Calculated properties

* BeZn5O6 [P31m]: TASK m_e* 0.31 m0
* Ca2MgN6C6O6 [R-3]: HISS theoretical band gap 6.51 eV